DFT results

The Si-Ta pair (Si_Hf–Ta_Hf) in m-HfO2 (charge 0, spin 1/2, about C1 symmetry, nucleus: Ta with 7 O at 1.97 to 2.24 Å, part of the defect, 4.0 Å from the atom with the most spin) was studied in DFT-HSE06 (remark: transition-metal guests' couplings missed their lab check; the PAW potential made test molecules' isotropic parts too large; the isotropic part lacks core polarization; in a test radical the isotropic part was over 25% off the all-electron value), where its isotropic ¹⁸¹Ta hyperfine coupling a equals -11.5 MHz.